r2SCAN run on Cu2Te (copper(I) telluride) [Fm-3m] finished: compression modulus = 78 GPa
r2SCAN+rVV10 run on 2H-niobium ditelluride [P6_3/mmc] finished: heat of formation = -0.54 eV atom⁻¹
r2SCAN run on Tl3Fe5O9 [P-1] finished: net magnetization = 0.00 Bohr magnetons per atom
r2SCAN run on K2Pt3Ge [Cmcm] finished: heat of formation = -0.27 eV atom⁻¹
r2SCAN run on YB2C2(001) [P4/mbm] finished: γ_surf = 1.78 J/m²
r2SCAN run on AgYSe2 [P2_12_12_1] finished: net magnetization = 0.00 Bohr magnetons per atom
a constant relaxation time in r2SCAN with spin-orbit coupling run on Sb2Te2Se [R3m], temperature: 300 finished: S (undoped, T = 300 K) = 32 uV/K
HSE06 run on NaMnO2 [C2/c] finished: calculated direct band gap = 2.97 eV
HSE06 run on CsRb3Te2 [P2_1/m] finished: calculated direct band gap = 2.58 eV
PBE run on Na4O(O2) [Pmna] finished: net magnetization = 0.00 Bohr magnetons per atom
r2SCAN+rVV10 run on BaGa2Te4 [Cccm] finished: cell volume per atom = 34.9 A^3/atom
r2SCAN run on EuFe2As2 [I4/mmm] finished: density ρ = 7.19 g/cc, decomposition energy ΔEd (compound minus competing phases) = -57 meV per atom, cohesive energy (E_coh) = 4.10 eV atom⁻¹, total DOS at the Fermi energy = 0.23 per eV per atom